DFT results

Calculations on the adsorbed product of the step O-Si(SiCl3)Cl2* + H2O → O-Si(SiCl3)Cl(OH)* + HCl (earlier: Si2Cl6 binds at O-H and loses Cl as HCl; SiCl3 = trichlorosilyl) on silanol-terminated SiO2 (α-cristobalite, (101) face) with 4.9 single ≡Si–OH sites per nm² (areal coverage of 0.61 per square nanometer) with r²SCAN on r²SCAN+rVV10 geometries (remark: the product may have lower forms) yield a vacuum level (VL) shift due to the adsorbate, referenced to the adsorbate-free surface of -0.05 eV.

With r²SCAN on r²SCAN+rVV10 geometries, we obtain for reacted benzaldehyde (inserted into a surface Si-Si bond) on Si(100)-(2×1) with every dimer capped by one OH and one H, the OH groups aligned on one side of the row (areal coverage of 0.85 per square nanometer) (remark: other products may be lower) a vacuum level (VL) shift due to the adsorbate, referenced to the adsorbate-free surface of -0.01 eV.

With r²SCAN on r²SCAN+rVV10 geometries, we obtain for reacted Si2Cl6 (split into Cl4Si2 (on Hf and O) and 2 × Cl (on Hf)) on bare m-HfO2(-111) surface (areal coverage of 0.76 per square nanometer) (remark: other products may be lower) a vacuum level (VL) shift due to the adsorbate, referenced to the adsorbate-free surface of 0.16 eV.

With r²SCAN on r²SCAN+rVV10 geometries, we obtain for the adsorbed product of the step O-H* + SiH2I2 → O-SiH2I* + HI on surface-hydroxylated (0001) α-Al2O3 (areal density of bridging OH = 15.3 nm⁻²) (areal coverage of 0.73 per square nanometer) (remark: the product may have lower forms) a vacuum level (VL) shift due to the adsorbate, referenced to the adsorbate-free surface of 0.81 eV.